Simulation summary

## Ga2Al4P3As3 (space group P3m1, no. 156)
PET-OMAD-S (machine-learned potential) results
bulk modulus: 72 GPa

## KBiTe2 (space group R3m, no. 160), at 3 GPa
HSE06 results
computed band gap: 1.62 eV

## BaSrCd2O2S2 (space group P3m1, no. 156)
r2SCAN results
lowest optical phonon at the zone centre (negative if imaginary): 50.03 cm⁻¹
mean electronic relative permittivity: 4.508
long-wavelength refractive index (mean over directions): 2.123
birefringence (extraordinary less ordinary index): -0.142

## CaClI (space group C2/m), +3% uniaxial strain along [001], other dimensions held
HSE06+D3 results
computed band gap: 5.36 eV

## ordered LaAl1.5Ga0.5 (space group Pmm2, no. 25)
PBEsol results
computed band gap: 0.00 eV

## Sc4O (space group Pm-3m, no. 221)
HSE06 results
formation energy: -1.09 eV/atom

## Hg2Mg4SeTe5 (space group P3m1, no. 156), ε_[11-20] = +1.6%, uniaxial
PET-OMat-S (machine-learned potential) results
volume: 34.4 Å³/atom

## MgZn4Se3Te2 (space group R3m, no. 160), (0001) in-plane biaxial strain of +2%, no out-of-plane cell relaxation
LDA results
computed band gap: 0.44 eV

## BaAuSn (space group P63/mmc, no. 194), -0.75% (11-20) biaxial strain
PET-MAD-S 1.6 (machine-learned potential) results
lowest optical phonon at the zone centre (negative if imaginary): 44.61 cm⁻¹

## α-HgS
r2SCAN+D3(BJ) results
remark: doubtful: two programs disagree under rev-vdW-DF2
lattice constant a: 4.184 Å
lab value: a = 4.14, c = 9.49 Å (cinnabar)

## Al4Te4BrClI2 (space group P1)
MACE-MPA-0+D3(BJ) (machine-learned potential) results
formation energy: -0.77 eV/atom

## magnesite (MgCO3) (space group R-3c), -1.5% biaxial strain in the (0001) plane
HSE06@PBE results
computed smallest direct gap: 7.634 eV

## GaAl4NAs4 (space group Imm2, no. 44), at 6 GPa
r2SCAN results
lowest optical phonon at the zone centre (negative if imaginary): 72.64 cm⁻¹

## NaLiS (space group P42/mmc)
RS-DDH results
computed smallest direct gap: 4.946 eV

## VHg2 (space group I4/mmm, no. 139)
r2SCAN results
remark: doubtful: it relaxed to a cell whose proportions differ from the given one's by over 8%
formation energy: 0.22 eV/atom

## ZnZrF6 (space group R-3, no. 148), ε_[0001] = -0.8%, uniaxial
PBEsol results
energy relative to the unstrained cell: 0.154 meV/atom
uniaxial stress, positive in tension: -0.378 GPa